We ran HSE06 on r2SCAN geometries on a Zn atom (neighbours O at 1.86, 1.96 and 2.04 Å; nearest metal Ga at 2.76 Å; 2.26 Å from the defect) at an O vacancy with one H 2.6 Å away (charge 0; as H on metal; the missing O was bonded to 1 Ga and 3 Zn; the metals nearest to the vacant site are Ga at 2.0 Å, Zn at 2.3 Å, Zn at 2.6 Å, Zn at 2.8 Å and Zn at 3.3 Å) in amorphous InGaZnO4 of low density (5.53 g/cm³) (remark: not checked against measurements; a learned potential made the glass; the structure isn't a minimum in HSE06; it may ionize in a larger cell; the isotropic part lacks core polarization; this form is never the stable one in HSE06) and found that its isotropic part of the ⁶⁷Zn hyperfine interaction is 149 MHz, its smallest-magnitude principal component of the zinc-67 hyperfine interaction is 143 MHz, its principal ⁶⁷Zn HFCC (middle in magnitude) is 144 MHz and its zinc-67 principal hyperfine parameter A of largest magnitude is 160 MHz.

We ran DFT (r2SCAN) on a Zn atom (neighbours O at 1.89 and 1.97 Å; H at 1.58 Å; nearest metal Zn at 3.16 Å; 1.58 Å from the defect) at an O vacancy with one H 2.4 Å away (charge 0; as H on metal; the missing O was bonded to 1 Ga and 3 Zn; the metals nearest to the vacant site are Ga at 1.7 Å, Zn at 2.1 Å, Zn at 2.1 Å, Zn at 2.5 Å and Ga at 3.2 Å) in amorphous Ga-Zn oxide (Ga:Zn = 1:5) (remark: not checked against measurements; a learned potential made the glass; the isotropic part lacks core polarization; this form is never the stable one in HSE06) and found that its isotropic part of the ⁶⁷Zn hyperfine interaction is -11.2 MHz, its smallest-magnitude principal component of the zinc-67 hyperfine interaction is -4.8 MHz, its principal ⁶⁷Zn HFCC (middle in magnitude) is -13.7 MHz and its zinc-67 principal hyperfine parameter A of largest magnitude is -15.1 MHz.